Calculated properties

SevenNet-l3i5 (machine-learned potential) gives Ti3NbN4 (P4/mmm) a bulk modulus of 296 GPa.
GFN1-xTB (tight binding) gives Bi3Se4Br (C2/m) (uniaxial [010] strain of +0.8%) an energy relative to the unstrained structure of 0.314 meV per atom and a tension-positive uniaxial stress of 0.493 GPa.
WC predicts that CdMnSSe (Cm) (sheared by +3.6% between the [010] and [001] axes) has a maximum local spin moment of 4.000 μB.
PET-OMAD-S (machine-learned potential) gives GaAlAsP (I212121) a cell volume per atom of 21.5 Å^3/atom.
GGA-PBE predicts that ordered Mo0.375W0.625N (C2/m) has an average DOS within approximately ±0.4 eV of the Fermi level of 0.430 states/eV per atom.
PET-OMat-S (machine-learned potential) gives Ti3Ag5 (P4/mmm) an enthalpy of formation of 0.07 eV atom⁻¹.
GGA-PBE predicts that BaSrPd4P4 (C2/m) has an average of the 5 shortest interatomic distances from the P site of 2.490 Å.
r2SCAN meta-GGA gives SrZn5 (P6/mmm) (in the CaZn5 lattice) an average DOS within approximately ±0.2 eV of the Fermi level of 0.320 states/eV per atom.
r2SCAN meta-GGA predicts that WC-type niobium nitride (-4.5% biaxial strain in (0001), no Poisson relaxation) has an average DOS within approximately ±0.2 eV of the Fermi level of 0.080 states/eV per atom, an energy relative to the unstrained structure of 126.2 meV per atom and an average in-plane stress (tensile positive) of -45.30 GPa.
r2SCAN meta-GGA gives Zn3InAlO6 (R3m) (remark: doubtful: it includes the strain energy of another functional's geometry) an enthalpy of formation of -2.09 eV atom⁻¹.
GGA-PBEsol predicts that AgGaSn (I4mm) (ε_biax = -1% in the (001) plane) has an out-of-plane strain ε⊥ for the (001) orientation of 1.050 %.
PET-OMAD-S (machine-learned potential) predicts that diniobium carbide (P-3m1) (in the Sc2C lattice) has a second-order elastic constant C11 of 151.3 GPa, a second-order elastic constant C12 of 2.08 GPa, a second-order elastic constant C13 of -69.46 GPa, a second-order elastic constant C33 of 90.19 GPa and a second-order elastic constant C44 of -7.48 GPa.
rev-vdW-DF2 predicts that SnPbSTe (Pmn2_1) (ε_biax = -1% in the (010) plane) has a unit-cell edge length a of 4.288 Å, a lattice constant b of 12.03 Å, a c of 4.500 Å, a theoretical density of 6.946 g/cm3, an avg. NN distance rNN of 2.840 Å and a shortest Pb nearest-neighbour distance of 2.705 Å.
GGA-PBE predicts that In3AlGaN2P3 (Cm) has an enthalpy of formation of -0.20 eV atom⁻¹.
GGA-PBE gives iron(II) disulfide (Pnnm) (in the FeSe2 lattice) a ΘD (elastic) of 508.2 K. In the lab, unstrained FeS2 (cubic, Pa-3) shows a Debye temperature of 630 K (calorimetric).
r2SCAN meta-GGA predicts that a sheet of Zr2Te3Se has a WF of 4.95 eV.
GGA-PBE gives w-aluminum nitride (uniaxial [11-20] strain of -3%) a static relative permittivity of 8.6. Experiment gives unstrained AlN (wurtzite, P63mc) a static permittivity of 9.14 (average).
r2SCAN meta-GGA gives inverse perovskite Sc3InC a cell volume per atom of 18.8 Å^3/atom.
mBJ predicts that TiSi2C3 (P3m1) (ε_biax = -1.5% in the (0001) plane) has a theoretical band gap of 1.46 eV.
GGA-PBEsol gives Li2PbHfSe4 (Pmm2) (at 3 GPa) a cell volume per atom of 21.2 Å^3/atom.
PET-OMat-S+D3(BJ) (machine-learned potential) predicts that SrMgSe2 (R-3m) (ε_biax = +1.5% in the (0001) plane) (remark: without LO-TO splitting) has a highest phonon wavenumber at q = 0 (without LO–TO splitting) of 252 cm⁻¹.
HSE03 predicts that Al7PAs5Sb (R3m) has a theoretical Eg (direct) of 1.310 eV.
r2SCAN meta-GGA gives aluminium phosphate (I-4) (ε_biax = +1% in the (001) plane) (remark: without LO-TO splitting) a highest phonon wavenumber at q = 0 (without LO–TO splitting) of 1122 cm⁻¹.
optB88-vdW gives Ga2NP (P-6m2) (in the Al2NP lattice) (remark: doubtful) an average DOS within approximately ±0.2 eV of the Fermi level of 0.083 states/eV per atom.